Simulation summary

monoclinic hafnium(IV) oxide [P2_1/c], S–Ti defect pair (S_O–Ti_Hf), lowest formation energy configuration for each q by DD-r²SCAN (remark: its two charges lie on unlike sites or axes; not checked against measurements) -> (-/2-) charge transition level above the VBM 5.64 eV, pressure coefficient of the (-1/-2) charge transition level with respect to the valence band edge -5 meV/GPa, pressure dependence of the (-1/-2) level depth below EC, d(EC − ET)/dP 13 meV/GPa